Q: What does GW (G0W0 from PBE) give for tetragonal IrV?
A: The calculated band gap is 0.0 eV.

Task: estimate the r2SCAN result for Al₅P₃Sb₂ [R3m, rhombohedral].
Answer: hole mass (harmonic mean over directions) 0.300 m_e